compound, symmetry, theory, remark, result
CrGeON, Pmc2_1, DFT (r2SCAN), -, gap slope with pressure 14.1 meV/GPa; calculated gap slope with log volume -1.30 eV; calculated least direct gap slope with log volume -1.30 eV; log moment slope with log volume 0.60; hydrostatic bulk modulus 92.0 GPa
Ca2Ta2O7, P21, DFT (r2SCAN), -, distance to the next valence band 0.00 eV
C16H12F5NO2, P21, r²SCAN + spin-orbit coupling, -, valence spin splitting 0.00 meV; conduction spin splitting 0.00 meV
cobalt zinc aluminum boride Co5ZnAl2B2, P4/mbm, DFT (r2SCAN), -, nearest neighbours (Co–B) 1.98 Å; nearest neighbours (Al–B) 2.38 Å; nearest neighbours (Co–Zn) 2.39 Å
CsNO2, P3_121, r²SCAN shifted to the HSE06 gap, -, refractive index at 589 nm (across c) 1.57; refractive index at 589 nm (along c) 1.70
C10H6Cl4O2P2, P21, r²SCAN+rVV10, -, distance to the next valence band 0.00 eV
copper germanide Cu5Ge2, Cmcm, DFT (r2SCAN), "metallic, and in good metals electrons carry most of the heat", bulk over shear modulus 4.98; longitudinal sound speed 4.41 km/s; transverse sound speed 1.75 km/s; mean sound speed 1.99 km/s; Debye temperature 250 K; minimum lattice thermal conductivity 0.79 W/(m K)
LaMg2Pd2Ga2 intermetallic, R-3m, DFT (r2SCAN), -, states at the Fermi level per eV per atom of its element (La 5d) 0.93; states at the Fermi level per eV per atom of its element (La 4f) 0.12; states at the Fermi level per eV per atom of its element (Pd 4d) 0.18; states at the Fermi level per eV per atom of its element (Ga 4s) 0.031; states at the Fermi level per eV per atom of its element (Ga 4p) 0.73